Simulation summary

According to r2SCAN, BaZnF4 in Pnma has a mean Bader charge on barium atoms of 1.74 e, a mean Bader charge on zinc atoms of 1.50 e and a mean Bader charge on fluorine atoms of -0.81 e.
According to r2SCAN+rVV10, SrYAuTe$_{3}$ in Pnma has a mean Bader charge on strontium atoms of 1.48 e, a mean Bader charge on yttrium atoms of 1.86 e, a mean Bader charge on gold atoms of -0.37 e and a mean Bader charge on tellurium atoms of -0.99 e.
According to r2SCAN+rVV10, CsScNpS$_{5}$ in Cmcm has a mean Bader charge on cesium atoms of 0.82 e, a mean Bader charge on scandium atoms of 1.88 e, a mean Bader charge on neptunium atoms of 2.01 e and a mean Bader charge on sulfur atoms of -0.94 e.
According to r2SCAN, orthorhombic CaPbO$_{3}$ has a mean Bader charge on calcium atoms of 1.61 e, a mean Bader charge on lead atoms of 2.12 e and a mean Bader charge on oxygen atoms of -1.24 e.
At the r2SCAN level, Y$_{4}$HfCo$_{5}$ in P4/mmm shows a mean Bader charge on yttrium atoms of 1.42 e, a mean Bader charge on hafnium atoms of 1.30 e and a mean Bader charge on cobalt atoms of -1.40 e.
At the r2SCAN level, MoCr$_{2}$Ge in P4$_{2}$/mmc shows a mean Bader charge on molybdenum atoms of 0.04 e, a mean Bader charge on chromium atoms of 0.41 e and a mean Bader charge on germanium atoms of -0.87 e.
According to r2SCAN+rVV10, ordered Cs$_{0.25}$Li$_{0.75}$I in Pm has a mean Bader charge on cesium atoms of 0.82 e, a mean Bader charge on lithium atoms of 0.89 e and a mean Bader charge on iodine atoms of -0.87 e.
According to r2SCAN, Ti$_{3}$C$_{2}$P in P6$_{3}$/mmc has a mean Bader charge on titanium atoms of 1.70 e, a mean Bader charge on carbon atoms of -1.90 e and a mean Bader charge on phosphorus atoms of -1.29 e.
At the r2SCAN level, Ba$_{6}$MgCu$_{2}$ in Immm shows a mean Bader charge on barium atoms of 0.75 e, a mean Bader charge on magnesium atoms of -1.52 e and a mean Bader charge on copper atoms of -1.34 e.
At the r2SCAN+U level, MnCrF4 in P21/c shows a mean Bader charge on manganese atoms of 1.67 e, a mean Bader charge on chromium atoms of 1.61 e and a mean Bader charge on fluorine atoms of -0.82 e.
According to r2SCAN, ZrZn$_{4}$ in Fm-3m has a mean Bader charge on zirconium atoms of 1.41 e and a mean Bader charge on zinc atoms of -0.35 e.
At the r2SCAN level, Ru$_{6}$ZnGa$_{5}$ in Cmmm shows a mean Bader charge on ruthenium atoms of -0.51 e, a mean Bader charge on zinc atoms of 0.40 e and a mean Bader charge on gallium atoms of 0.54 e.
At the r2SCAN+rVV10 level, V7S12 in C2/m shows a mean Bader charge on vanadium atoms of 1.46 e and a mean Bader charge on sulfur atoms of -0.85 e.
At the r2SCAN level, Ca$_{7}$Au$_{3}$ in P6$_{3}$mc shows a mean Bader charge on calcium atoms of 1.10 e and a mean Bader charge on gold atoms of -2.58 e.
According to r2SCAN, Ag$_{3}$SbS$_{4}$ in I-42m has a mean Bader charge on silver atoms of 0.45 e, a mean Bader charge on antimony atoms of 1.60 e and a mean Bader charge on sulfur atoms of -0.74 e.
At the r2SCAN level, Y$_{2}$Ni$_{2}$Ga in Cmmm shows a mean Bader charge on yttrium atoms of 1.58 e, a mean Bader charge on nickel atoms of -1.05 e and a mean Bader charge on gallium atoms of -1.06 e.